Computed values

- polar orthorhombic (Pca2_1) HfO2, Mo on 12.5% of cation sites, compensating cation vacancies on 6.25% of cation sites, zero stress, single Hf26Mo4O64 SQS, single domain, axis 1 ∥ long axis, axis 3 ∥ P (fluorite reference): r2SCAN+rVV10 (remark: not checked against measurements) elastic stiffness coefficient c11 (Voigt notation) 223 GPa, elastic stiffness coefficient c22 (Voigt notation) 315 GPa, elastic stiffness coefficient c33 (Voigt notation) 324 GPa, elastic stiffness coefficient c23 (Voigt notation) 98 GPa, elastic stiffness coefficient c13 (Voigt notation) 54 GPa, elastic stiffness coefficient c12 (Voigt notation) 87 GPa
- dissociation of adsorbed CH3N into adsorbed CH2N and H on Mo(321): r2SCAN+rVV10//rev-vdW-DF2 (remark: the same calculation in rev-vdW-DF2 missed its lab check) energy barrier for the surface reaction from the adsorbed initial state 0.48 eV
- amorphous InGaZnO4 with a low mass density of 5.53 g cm⁻³, O atom (bonded to 3 In and 1 Zn; to 3 In without the defect; 2.91 Å from the defect) at an O vacancy (charge 0; the missing O was bonded to 1 In, 1 Ga and 1 Zn; nearest metals Zn at 2.2 Å, In at 2.2 Å, Ga at 2.6 Å, Zn at 3.2 Å and Zn at 3.3 Å): r²SCAN (remark: such values missed their lab check; a learned potential made the glass; it may ionize in a larger cell) ¹⁷O quadrupolar coupling constant C_Q 3.18 MHz, quadrupolar asymmetry parameter ηQ 0.76
- aqueous [Sn(C3H4N2)(H2O)3]²⁺, distorted seesaw, singlet, ligand bound by 1 ring N, protonated at ring N; ligand, in any protonation state: imidazole: B3LYP-D4/C-PCM with no outer waters maximum harmonic vibrational wavenumber 3815 cm^-1
- 4H-silicon carbide, Re-for-Si substitution, h configuration on the Si sublattice, M(q = 0) = 1 μ_B, M(q = -1) = 0 μ_B: r²SCAN (remark: this method missed its lab check) ε(0/-1) − Ev 2.22 eV, Ec − ε(0/-1) 0.39 eV
- one Pd adatom on free-standing graphene with an alternating N,O rim-substituted divacancy (4 substituted sites), at the relaxed adatom position: r2SCAN+rVV10 (remark: this method missed its lab check) distance from the sheet's mid-plane 1.43 Å
- HfIrGe (space group Pnma), r2SCAN structure, axes b < a < c: HSE ρ₀λ product along a (constant mean free path approximation) 24.3 ×10⁻¹⁶ Ω m², ρ₀λ product along b (constant mean free path approximation) 20.3 ×10⁻¹⁶ Ω m², (ρ₀λ)_c, constant mean free path 15.5 ×10⁻¹⁶ Ω m², ρ·λ (constant-MFP model, with ρ taken as 3/Tr σ) 19.4 ×10⁻¹⁶ Ω m²
- cubic W (tungsten) (space group #223), Ru diffusing interstitially: RPBE on r2SCAN geometries (remark: not checked against measurements; activation energies built on it missed their lab check) 3D migration barrier 0.61 eV
- nitrogen–technetium neutral-atom pair in isolation, lowest state identified, spin-unrestricted SCF: scalar-relativistic Hartree-Fock (remark: unlike r2SCAN's) N↑ − N↓ at 0.2 Å separation 2, N↑ − N↓ at 0.7 Å separation 2, N↑ − N↓ at 0.8 Å separation 2, N↑ − N↓ at 0.9 Å separation 2
- the aqueous cleavage of the Si-Si bond of Si(SiH3)2F-SiH3 (a cluster model of silicon) by HF2⁻, 3 further explicit waters, etchant at 1 mol/L, associative path: DLPNO-CCSD(T)/CBS//B3LYP-D4 plus ωB97M-V/SMD solvation (remark: this method missed its lab check; B3LYP-D4 and ωB97M-V disagree, so the saddle may be misplaced) Gibbs free energy barrier at 25 °C (largest rise from the reactants or any preceding minimum) 91.2 kJ mol⁻¹, log10 of the Eyring rate constant per bond (s⁻¹) at 25 °C and 1 M etchant -3.2
- first transition state in the aqueous cleavage of the Si-O bond of SiH2(OH)-OSiH3 (a cluster model of hydrogen silsesquioxane) by H3PO4, 3 further explicit waters, etchant at 1 mol/L, associative path; at this point: Si-O forms: ωB97M-V/SMD//B3LYP-D4 Si–O(leaving group) Wiberg bond index 0.69, central Si atomic charge (IAO) 1.35 e, leaving O atom charge (IAO) -1.01 e, Wiberg bond index of the forming Si–O bond 0.23
- aqueous Si-O scission with the H3PO4/H3O⁺ pair as the etchant (Si(OH)2F-OSi(OH)3 cluster for SiO2), explicit solvation by 3 extra waters, 1 molar etchant in preassociated form, associative channel: ωB97M-V/SMD//B3LYP-D4 (remark: this method missed its lab check) Gibbs free energy of the product complex relative to the separated reactants at 25 °C 28.0 kJ mol⁻¹